DFT results

neutral He atom interacting with a neutral Os atom in vacuum, lowest electronic state found, spin-unrestricted by scalar-relativistic Hartree-Fock (remark: unlike r2SCAN's) -> N_α − N_β at R = 0.8 Å 2, N_α − N_β at R = 0.9 Å 2, N_α − N_β at R = 1 Å 2, N_α − N_β at R = 1.1 Å 2, N_α − N_β at R = 1.2 Å 2, N_α − N_β at R = 1.6 Å 4
an isolated pair of neutral Cu and In atoms, lowest electronic state found, spin-unrestricted by scalar-relativistic LDA (remark: unlike r2SCAN's) -> N_α − N_β at R = 0.45 Å 0.00, N_α − N_β at R = 1.5 Å 0.00